[HSE06 on r2SCAN geometries] low-density amorphous InGaZnO₄ (5.24 g/cm³), O atom (bonded to 2 Ga and 1 Zn at 1.83 to 1.96 Å), defect-free, quenched sample 1 (remark: such values missed their lab check; a learned potential made the glass): NQCC C_Q for ¹⁷O = 5.33 MHz
[r²SCAN] non-crystalline In-Ga oxide of metal composition In:Ga = 3:1, O atom (bonded to 2 In and 1 Ga; to 2 In and 2 Ga without the defect; 2.57 Å from the defect) at an O vacancy holding one H (charge -1; as H on metal; the missing O was bonded to 3 In and 1 Ga; nearest metals In at 2.1 Å, Ga at 2.2 Å, In at 2.5 Å, In at 2.7 Å and In at 3.7 Å) (remark: such values missed their lab check; a learned potential made the glass; it may ionize in a larger cell; metals trap two of the electrons, and in HSE06 such forms are almost never as stable as charge +1): NQCC C_Q for ¹⁷O = 5.47 MHz, asymmetry parameter η of the electric field gradient tensor = 0.41